First-principles data

## BaPdCl4 (space group Cmc2_1, #36), (110) facet
r2SCAN results
surface energy: 0.11 J/m²

## tetragonal WSi2 (space group I4/mmm), (101) surface
r2SCAN results
surface energy: 2.27 J/m²

## HgBe3Te4 (space group P-43m, #215), (100) facet
r2SCAN+rVV10 results
surface energy: 0.61 J/m²

## LaYB2O6 (space group P-1), (100) surface
r2SCAN results
surface energy: 1.07 J/m²

## LiSn4S8 (space group F-43m), (311) surface
r2SCAN results
surface energy: 0.23 J/m²

## CrIrAu (space group P4/nmm, #129), (001) facet
r2SCAN results
surface energy: 0.92 J/m²

## Ta3Ir4Al2Sb3 (space group P-42m), (221) surface
r2SCAN+rVV10 results
remark: may be polar
surface energy: 2.10 J/m²

## SrCaLaBiO6 (space group Pc), (11-2) surface
r2SCAN results
remark: may be polar
surface energy: 1.16 J/m²